Simulation summary

bare Si(100)-p(2×2) surface with asymmetric dimers, one impact of a neutral 5 eV Cl atom, incident along the normal, aimed at a point 0.1 Å from the highest Si atom, on a line that passes 0.10 Å from Si at the top and 1.82 Å from Si 1.4 Å below the top, slab at 0 K | DFT-r2SCAN (remark: not checked against measurements; one trajectory, not a mean) | lasting energy change (of the relaxed slab holding the Cl and whatever left it, at rest, over the untouched slab and the free projectile): -3.96 eV